DFT results

crystal, space group, case, method, remark, magnetic moment [μB/atom], observed
VCrPt4, C2/m, "(100) facet, 4.2 Å film", GGA-PBE, not the ground state, 0.7, -
HfVO4, Cmmm, "(010) facet, 9.9 Å film", GGA-PBEsol, -, 0.2, -
orthorhombic chromium arsenide, -, "(010) facet, 7.2 Å film", r2SCAN meta-GGA, -, 1.5, -
TaVSe8, P422, -, TPSS, -, 0.1, -
nickel, I4/mmm, -, GGA-PBE, -, 0.6, "Ni (fcc, Fm-3m): saturation moment per atom = 0.61 μB (298 K)"
L10 NiFe, P4/mmm, "(110) facet, 5.2 Å film", GGA-PBEsol, -, 1.8, -
Ag2Cr3Se5STe, P31m, -, GGA-PBEsol, -, 0.1, -
FeNiP4, P2/m, -, r2SCAN meta-GGA, -, 0.1, -
MgCu2O3, Pmmn, "(100) surface, 4.1 Å film", PW91, doubtful, 0.3, -
cobalt, -, "(10-10)-oriented slab, about 11 Å thick", LDA (VWN), -, 1.6, -
Co2Cu, P-3m1, "(10-10) facet, 10.7 Å film", GGA-PBEsol, -, 1.1, -
TiNbO4, -, "(100) film, about 10 Å thick ({110} on the underlying tetragonal axes), with Se for the outermost O", GGA-PBEsol, -, 0.1, -
Cs2TiPCl, P-6m2, "(11-20) surface, 4.3 Å film", r2SCAN meta-GGA, -, 0.4, -
GdYN2, P4/mmm, "(110) surface, 4.9 Å film", GGA-PBEsol, -, 1.8, -
V2TaNbO8, Pm, -, GGA-PBE, -, 0.3, -
nickel gallium sulfide, P-3m1, "ultrathin sheet, 2 layers", rev-vdW-DF2, doubtful: the smearing may have much effect on the result, 0.3, -
Co3Si, P6_3/mmc, "(0001) facet, 3.9 Å film", DFT-LDA, -, 1.0, -
CoFe, Pm-3m, -, GGA-PBE, -, 2.2, "saturation moment per atom = 2.5 μB (ordered CsCl type, 298 K, atomically ordered, approximate value)"
FeMnSSe, R3m, "(11-20) facet, 5.2 Å film", WC, -, 1.3, -